compound; space group; case; method; remark; formation energy [eV per atom]
WReS₄; -; two-dimensional structure; LDA; doubtful: it includes the strain energy of another functional's geometry; -0.71
Al3Nb3N8; Pm; -; PET-OMat-S+D3(BJ) (machine-learned potential); -; -0.91